First-principles data

According to DFT-r2SCAN, NaIrO3 [R-3] has a formation energy of -1.2 eV per atom.
According to DFT-r2SCAN, Sr2TiGeO6 [P4/mmm] has a formation energy of -2.9 eV per atom.
At the r²SCAN+U level, LuNiO3 perovskite [P21/c] shows a formation energy of -2.5 eV per atom.
At the DFT-r2SCAN level, Hf4In3C2 [P3m1] shows a formation energy of -0.6 eV per atom.
According to r²SCAN+D4, GeSbBr [P-3m1] has a formation energy of -0.2 eV per atom.
According to DFT-r2SCAN, NaHf2N3 [I4/mmm] has a formation energy of -1.6 eV per atom.
At the DFT-PBEsol level, TiTaAl2 [I4/mmm] shows a formation energy of -0.3 eV per atom.
At the DFT-r2SCAN level, ZnZrO3 [R3c] shows a formation energy of -2.8 eV per atom.
At the r²SCAN+rVV10 level, Zn13Al3 [P-6m2] shows a formation energy of 0.1 eV per atom.
At the r²SCAN+rVV10 level, ZnGeO3 [P4/mbm] shows a formation energy of -1.7 eV per atom.
At the r²SCAN+U level, Bi3CuO6 [P2/c] shows a formation energy of -1.2 eV per atom.
At the DFT-r2SCAN level, Y2Zn [Pnma] shows a formation energy of -0.3 eV per atom.
According to r²SCAN+U+rVV10, TiO(NO3)2 [Imm2] has a formation energy of -1.1 eV per atom.
According to DFT-HSE06, TlMg7RhSn15O40 [P1] has a formation energy of -1.8 eV per atom.
According to DFT-r2SCAN, PbPrO [P4/nmm] has a formation energy of -2.2 eV per atom.
At the DFT-HSE06 level, Cu4Si4As4SeS3 [Pm] shows a formation energy of -0.4 eV per atom.